LiGe$_2$N$_3$ (Cc) was studied in r2SCAN, where its formation energy equals -0.41 eV/atom.